First-principles data

Ta₆C₅Si in #12, (100) slab, 4.9 Å film
functional: DFT-PBE
work function Φ: 4.08 eV

ZrHfO₄ in #119, neutral Zr vacancy, 30-atom cell, from the pure elements
functional: DFT-PBEsol
energy of formation: 18.00 eV

SnCd2Se2Te in P-3m1, (11-20) surface, 6.3 Å film
functional: DFT-PBEsol
specific surface energy: 0.56 J/m2

boron nitride (BN), sheet, under +1.6% of biaxial strain in its plane
functional: PBEsol+D3(BJ)
E_vac − E_CBM: 1.43 eV

lithium iron arsenide (LiFeAs) in #129, (100) slab, 7.6 Å film
functional: DFT-PBE
work function Φ: 4.11 eV

WSiC2 in P63mc, (11-20) surface, 6.2 Å film
functional: PET-OMat-S (machine-learned potential)
specific surface energy: 1.95 J/m2

LaIn₂N₃ in #164, neutral La vacancy, 24-atom cell
functional: DFT-PBEsol
average outward movement of the atoms coordinating the defect site: 0.125 angstrom
maximum host-atom displacement: 0.134 angstrom

chromium sulfide bromide (CrSBr) in #59, sheet, 1 layer
functional: rev-vdW-DF2
VBM depth below vacuum: 5.97 eV